DFT results

HSE06 on r²SCAN geometries gives an O atom (bonded to 3 In; 2.97 Å from the defect) at an O vacancy holding one H (charge +1; as H on metal; the missing O was bonded to 3 In and 1 Zn; nearest metals Zn at 2.0 Å, In at 2.0 Å, In at 2.7 Å, In at 3.1 Å and Ga at 3.3 Å) in amorphous InGaZnO4 (cooled at 3 K/ps) (remark: such values missed their lab check; a learned potential made the glass) a quadrupole coupling C_Q of ¹⁷O of 3.98 MHz.